Calculated properties

Compound & Space group & Method & Remark & Energy relative to the composition-weighted average of TaVSe$_{5}$ and NbVSe$_{5}$ in their Pm forms [meV atom⁻¹] \\
\hline
TaNbV$_{2}$Se$_{10}$ & Cm & DFT (LDA) & doubtful: it includes the strain energy of another functional's geometry & -0.146 \\